When Ir2 K6 O9 in P21/c is calculated with r²SCAN, the first-stage gravimetric O2 release capacity is 2.1 %. When Ba2 Ni1 O5 Zn1 in Imma is calculated with r2SCAN+U, the first-stage gravimetric O2 release capacity is 3.3 %.